Task: estimate the SCAN result for LaIr [R-3m] (remark: doubtful).
Answer: mean carrier speed at the Fermi energy 2.585 10⁵ m/s

Task: estimate the mBEEF result for VFePtPd [I-4m2] (remark: doubtful).
Answer: magnetic moment per atom 0.29 μB/atom